{"formula": "FeK₂C₄O₄", "sg": "Fddd", "case": "substitutional Co impurity at the Fe site, on 1 of 4 sublattice sites", "xc": "r²SCAN+rVV10", "substitution energy [eV]": 1.91}
{"formula": "ZrHf₂S₄Se₂", "sg": "Cm", "case": "sheet, number of layers: 1", "xc": "DFT (PBEsol)", "computed E_g^dir [eV]": 0.872}
{"formula": "PtVS₂Se₂", "sg": "C2/m", "case": "sheet, 2L", "xc": "r²SCAN+D3(BJ)", "computed VBM–CBM gap [eV]": 0.00}
{"formula": "(100) VTi₂WO₈ surface", "sg": "Cmmm", "case": "9.8 Å thick layer", "xc": "DFT (r2SCAN)", "remark": "not the ground state", "computed VBM–CBM gap [eV]": 0.19}